DFT results

Formula & Space group & System & Functional & Remark & Result & measured \\
\hline
Pt$_{2}$Co$_{3}$Rh & P2/m & - & PET-OMat-S (machine-learned potential) & - & energy of formation 0.0 eV/atom & - \\
PtO$_{2}$ & R$\bar{3}$m & - & RPA@r2SCAN & - & energy of formation -0.5 eV/atom & PtO2 (phase not stated): formation enthalpy -133.98 kJ/mol (298 K) \\
Y2Mn2CSi2 & C2/m & at 1.5 GPa & rMS-RPBEl & - & net moment 0.4 μB/atom & - \\
AlGa$_{3}$In$_{3}$As$_{7}$ & R3m & - & BEEF-vdW & doubtful: it includes the strain energy of another functional's geometry & energy of formation -0.3 eV/atom & - \\